DFT results

β-Si<sub>3</sub>N<sub>4</sub>, vacancy-titanium pair (VN–TiSi), charge 0, spin 1/2, on the N site with 3 Si at a mean 1.73 Å, about Cs symmetry, nucleus: N with 3 Si at 1.76 to 1.77 Å and 1 Ti at 2.75 Å, 2.75 Å from the atom with the most spin | HSE06 hybrid DFT | ¹⁴N Fermi contact hyperfine constant: 20.3 MHz | nitrogen-14 anisotropic hyperfine parameter (A∥ − a)/2: 2.21 MHz | C<sub>Q</sub>(¹⁴N): -2.09 MHz | electric field gradient asymmetry parameter: 0.21 | integrated spin magnetization in the atom's Voronoi volume: 0.048 electrons | N<sub>s</sub>↑ − N<sub>s</sub>↓ in the atom's PAW sphere: 0.007 electrons
wurtzite AlN (P6<sub>3</sub>mc), nitrogen-on-aluminum antisite defect (NAl), charge -3, spin 1/2, about C1 symmetry, nucleus: N with 1 N at 1.34 Å and 2 Al at 1.81 Å, 1.34 Å from the atom with the most spin | HSE06 hybrid DFT | ¹⁴N Fermi contact hyperfine constant: 12.8 MHz | nitrogen-14 anisotropic hyperfine parameter (A∥ − a)/2: 21.0 MHz | C<sub>Q</sub>(¹⁴N): -3.78 MHz | electric field gradient asymmetry parameter: 0.61 | integrated spin magnetization in the atom's Voronoi volume: 0.404 electrons | N<sub>s</sub>↑ − N<sub>s</sub>↓ in the atom's PAW sphere: 0.009 electrons